Compound & Space group & Method & Magnetic moment per atom [Bohr magnetons per atom] \\
\hline
Ru3P4 & Pbam & r²SCAN+rVV10 & 0.0 \\
Sr2SnWO6 & P21 & r²SCAN+rVV10 & 0.0 \\
Ta4Ir5As5 & I-4 & DFT (PBEsol) & 0.0 \\
NiCoO2 & Pnnm & r²SCAN+U & 0.0 \\
ZrSnGe & Cmcm & DFT (PBEsol) & 0.0 \\
MnIr & I41/amd & r2SCAN meta-GGA & 0.0 \\
Ag2TiSnO6 & Pmmn & r²SCAN+rVV10 & 0.0 \\
Rb6Cu2Pd7S12 & P2/m & r²SCAN+rVV10 & 0.0 \\
Cr2PoTe2 & P-1 & r2SCAN meta-GGA & 1.2 \\
MnMoF5 & P1 & r²SCAN+U & 0.0 \\
InGaTiO5 & Pnma & r2SCAN meta-GGA & 0.0 \\
Mg9V16O25 & C2/m & r²SCAN+U & 0.0 \\
Nb2VO4 & Pbcn & r²SCAN+U & 0.0 \\
Ni3Mn2GeO8 & R3m & r²SCAN+U & 0.1 \\
YBeSiBO6 & P-1 & r2SCAN meta-GGA & 0.0 \\
Cu2Ge2MoTe5 & P312 & r²SCAN+rVV10 & 0.0 \\